Simulation summary

1. Ge₂La₃Pt₄ (space group C2/m), neutral v_La center (site 2 of 2), 27-atom supercell: PBEsol density of states within about 0.4 eV of the Fermi level 0.679 states/eV per atom
2. ordered Ta₀.₇₅Nb₀.₂₅W₂ (space group P3m1), neutral v_Ta center (next to 1 Nb and 7 W), 36-atom supercell: HSE03 density of states within about 0.4 eV of the Fermi level 0.470 states/eV per atom
3. NiScTi (space group Pnma), Ta_Sc center, 1 out of 8: r2SCAN+SOC density of states within about 0.4 eV of the Fermi level 0.725 states/eV per atom
4. GaMgPd₅ (space group P4/mmm), neutral Pd_Mg center, 28-atom supercell: r2SCAN density of states within about 0.4 eV of the Fermi level 0.658 states/eV per atom